Simulation summary

HSE06 gives orthorhombic BaSrTi2O6 in Pmm2, No. 25 (1/1 superlattice) a computed band-gap energy of 3.48 eV. When Ba0.5Sr0.5TiO3 (alloy, Pm-3m) is measured, the optical gap is 3.96 eV (film).

r2SCAN+D3(BJ) predicts that trigonal HfTiCl6 in P-31m, No. 162 has a mass per unit volume of 3.686 g/cm³, a mean nearest-neighbour (NN) spacing of 2.451 Å, a lattice parameter a of 6.247 Å, a c of 5.851 Å and an average bond length from Cl to its 2 closest atoms of 2.460 Å.

MACE-MPA-0 (machine-learned potential) gives monoclinic AgAuAl2 in Pm, No. 6 (1/1 superlattice) a polycrystalline shear modulus in the Voigt-Reuss-Hill approximation of 30.02 GPa, a Hill-averaged Young's modulus of 81.06 GPa, an ω_max(Γ) of the simulation cell of 305.1 cm-1, a Voigt-Reuss-Hill Poisson ratio ν_VRH of 0.350, a speed of sound (longitudinal, polycrystalline) of 3.903 km/s and a polycrystalline shear wave velocity of 1.875 km/s.

PBEsol gives Al2Ga2N2PAs in Cm (2 + 2 superlattice) an average volume per atom of 15.5 Å³ per atom.

PBEsol gives orthorhombic MgCdAt4 in P222_1, No. 17 (2/2 superlattice) an orientationally averaged effective hole mass (harmonic average) of 0.460 m_e.

r2SCAN gives monoclinic Lu2TaNbO8 in C2, No. 5 (1/1 superlattice) an orientationally averaged effective hole mass (harmonic average) of 1.818 m_e.

PBEsol predicts that hexagonal Fe2MnPt in P-6m2, No. 187 has a net spin moment of 2.22 μB/atom.

vdW-DF predicts that orthorhombic Mo2RhCu5 in Amm2, No. 38 has a D(E) averaged from about 0.4 eV below to about 0.4 eV above EF of 0.848 states/eV per atom.